a-SiO2 with a surface fluorine concentration of 4.1 at./nm², etch step (*O)SiF3 + HF(g) + HF(g) → *OH + HF(g) + SiF4(g) (HF breaking the last Si-O back bond, with a second HF as the proton's relay; once the site has reacted with 1 HF), Si center with bond distances of 1.56, 1.57 and 1.57 Å to F and 1.61 Å to O before reaction, 1.61 Å bond cleaved, 1.45 nm² simulation cell; HSE06-D3(BJ)//r2SCAN+rVV10 with a ωB97M-V cluster correction (remark: not checked against measurements; one patch of a glass that a learned potential made; one site of one small amorphous model; the surface is metastable, as it has a lower form); ΔE_ads of the co-adsorbed reactant pair (negative if favorable): -0.63 eV; energy of the separated products relative to the separated reactants: -0.20 eV; relative energy of the adsorbed product state (separated reactants = 0): -0.85 eV; combined desorption energy of the two volatile products: 0.65 eV